Computed values

Crystal, Symmetry, Functional, Remark, Magnetic moment [μ_B/atom]
CuMnO₄V, Cmcm, r2SCAN+U, -, 0.00
HgMgSe₂, Pmn2₁, HSEsol, -, 0.00
Gd₂O₅Re, P4/n, r²SCAN, -, 0.00
BaTeO₄ (barium tellurate), Pbcn, r²SCAN, -, 0.00
Al₂CrTi₃, Cmmm, r²SCAN, -, 0.00
CdCu₂Se₄Si, Pc, r2SCAN+rVV10, -, 0.00
ZnGeAsP, I212121, HSE06+D3, -, 0.00
Ni₂N (dinickel nitride), P4/mmm, r2SCAN+rVV10, -, 0.00
GaPdSr₂, R3m, r2SCAN+rVV10, -, 0.00
Au₄RbSb₄, P4₂/nmc, r2SCAN+rVV10, -, 0.00
Nb₂Si, I4/mcm, r²SCAN, -, 0.00
AgLaSi₂, Cmcm, r²SCAN, -, 0.00
rhombohedral trinickel carbide, -, GGA-PBEsol, -, 0.00
CaCdO₂, P4/mmm, r2SCANh, -, 0.00
Ca2Cu(PO4)2, C2/m, r2SCAN+U+rVV10, -, 0.00
Cd₂HgSeTe₂, I4̄m2, r2SCAN+rVV10, -, 0.00
scheelite-type lithium samarium double molybdate, I4̄, HSE, 4f moments left out, 0.00
Ti4C3Bi, R-3m, r²SCAN, the magnetic order is undecided, 0.00
InN₄Ta₃, Pm3̄m, GGA-PBEsol, -, 0.00
Mo₃N₂, R3̄m, rev-vdW-DF2, -, 0.00
Sb4S5, P21, r2SCAN+rVV10, -, 0.00
Ac3InS6, Cmc21, r2SCAN+rVV10, -, 0.00
HgCd4Te5, I-4, r2SCANh, -, 0.00
OPdTi₂Zr, Cmcm, r²SCAN, -, 0.00